DFT results

HISS predicts that a neutral Zn vacancy (site 2 of 3) in Ba4PdZn3 in Pmm2 (32-atom cell) has a DOS within ~0.4 eV of EF of 0.713 states/eV per atom.
DFT (PBEsol) gives a (0 1 0)-oriented α-neodymium metaborate surface (d_slab = 8.0 Å) a net spin moment of 0.30 μ_B/atom.
DFT (PBEsol) predicts that germanium-site zinc (Zn_Ge) in Fe13Ge3 in Pm-3m (1/6 substitution) has a DOS within ~0.4 eV of EF of 0.968 states/eV per atom, a spin polarization near the Fermi level of -7.81 %, a M_tot per cell of 51.39 μ_B and a largest local magnetic moment (spin contribution) of 2.448 μ_B.
TM predicts that PdCrO4 in Cmmm has a net spin moment of 0.32 μ_B/atom.